First-principles data

Q: What does r2SCAN give for monoclinic Cs2Rb2Cu2PAs (Pm, no. 6)?
A: The ΔH_f is -0.4 eV/atom.

Q: What does r2SCAN give for monoclinic Ti8C2N3 (C2/m, no. 12) ((001)-plane biaxial strain: -0.75%)?
A: The maximum distance from N to its first-shell neighbors is 2.105 Å and the out-of-plane strain normal to (001) is 0.454 %.